Computed values

1. rutile RuO2 (100) surface, film 8.9 angstroms in thickness: AM05 (remark: doubtful: it includes the strain energy of another functional's geometry) surface formation energy 1.58 J/m^2
2. GaVC2 (space group P63mc), (11-20) surface, 5.0 Å film: PW91 (remark: doubtful: it includes the strain energy of another functional's geometry) surface formation energy 1.89 J/m^2
3. PbSnSe2 (100) surface (space group P4/nmm), film 4.3 angstroms in thickness: SCAN (remark: doubtful: it includes the strain energy of another functional's geometry) surface formation energy 0.20 J/m^2
4. ordered InSb0.5As0.5 (010) surface (space group Cm), film 13.4 angstroms in thickness: PET-MAD-S 1.6 (machine-learned potential) surface formation energy 0.49 J/m^2
5. CoCuGa3 (11-20) surface (space group P3m1), film 6.2 angstroms in thickness: DFT-PBE surface formation energy 1.11 J/m^2
6. rock-salt InN (space group Fm-3m), (001) surface, 13.9 Å film: DFT-PBEsol surface formation energy 0.93 J/m^2
7. WIrO4 (001) surface (space group P21/c), film 5.2 angstroms in thickness: DFT (LDA) (remark: doubtful: it includes the strain energy of another functional's geometry) surface formation energy 1.18 J/m^2
8. HfWO4 (space group P21/c), (001) surface, 10.2 Å film: PET-OMat-S (machine-learned potential) surface formation energy 1.45 J/m^2
9. ScNbSi2 (space group Pmn21), (100) surface, 3.7 Å film: DFT-PBE (remark: doubtful: it includes the strain energy of another functional's geometry) surface formation energy 1.75 J/m^2
10. CoCu2 (110) surface (space group I4/mmm), film 3.5 angstroms in thickness: DFT-PBEsol surface formation energy 2.05 J/m^2
11. WC-type NbN (space group P-6m2), (11-20) surface, 5.9 Å film: DFT-r2SCAN surface formation energy 3.13 J/m^2
12. Ti2GeSi3 (space group C2), (100) surface, 6.3 Å film: DFT-PBE (remark: doubtful: it includes the strain energy of another functional's geometry) surface formation energy 1.78 J/m^2
13. SnGe (space group P63/mmc), (10-10) surface, 6.7 Å film: DFT-PBEsol surface formation energy 0.56 J/m^2
14. ordered Ga0.4Al0.6As (11-20) surface (space group Cm), film 8.0 angstroms in thickness: PET-OMat-S (machine-learned potential) surface formation energy 0.64 J/m^2
15. hexagonal close-packed Ni (10-10) surface, film 16.9 angstroms in thickness: DFT-r2SCAN (remark: doubtful: it includes the strain energy of another functional's geometry) surface formation energy 2.16 J/m^2 [observed: Ni (Fm-3m): mean surface energy = 2.28 J/m²]
16. PbSnSSe (space group R3m), (11-20) surface, 12.6 Å film: rVV10 (remark: doubtful: it includes the strain energy of another functional's geometry) surface formation energy 0.44 J/m^2